Formula & Case & Method & Remark & Arrhenius activation energy of molecular desorption at 250 °C [eV] & log10 of the prefactor of molecular desorption in s⁻¹ at 250 °C & log10 of the rate constant for non-dissociative desorption in s⁻¹ at 150 °C & log10 of the rate constant for non-dissociative desorption in s⁻¹ at 250 °C & log10 of the rate constant for non-dissociative desorption in s⁻¹ at 350 °C & log10 of the rate constant for non-dissociative desorption in s⁻¹ at 450 °C \\
\hline
model SiOCH: methylated a-SiO$_{2}$, 2.8 Si-CH$_{3}$ nm⁻², 1.4 OH nm⁻² & H2O adsorbed on a full inhibitor layer of bis(dimethylamino)dimethylsilane (bound by SiMe2(NMe2)2 + H* → SiC4H12N* + C2H7N; 0.7 per nm²), 1.45 nm² cell & transition-state theory on r²SCAN+rVV10 & this method missed its lab check on layers' densities and losses; one patch of a glass that a learned potential made; the slab may have a lower form & 0.22 & 14.5 & 11.8 & 12.4 & 12.7 & 12.9 \\